Crystal & Space group & Functional & Remark & Result \\
\hline
orthorhombic MgSiN2 & Pna21 & DFT (r2SCAN) & with a line 89% as strong at 906 cm⁻¹ & wavenumber of the most intense infrared band in the 770–1250 cm⁻¹ region 850 1/cm \\
Li$_3$B$_7$O$_{12}$ & No. 2 & DFT (r2SCAN) & - & wavenumber of the most intense infrared band in the 770–1250 cm⁻¹ region 909 1/cm; fraction of the full-spectrum IR intensity in the strongest line between 770 and 1250 cm⁻¹ 10 %; IR intensity of the strongest mode between 770 and 1250 cm⁻¹ 1897 km/mol per formula unit; volume-normalized sum of IR mode intensities from 770 to 1250 cm⁻¹ 44.06 km/mol per Å³ \\